## subsurface interstitial F under the Si-terminated IrSi(011) surface, axes b < a < c, 1.3 F atoms/nm², most stable site up to 2.15 Å deep
BEEF-vdW on rescaled rev-vdW-DF2 geometries results
remark: the same calculation in rev-vdW-DF2 missed its lab check on pure metals; a host atom moved far off its site
absorption energy (F taken from gaseous HF minus ½ H2, negative if exothermic): 2.60 eV
energy relative to F on the surface: 4.26 eV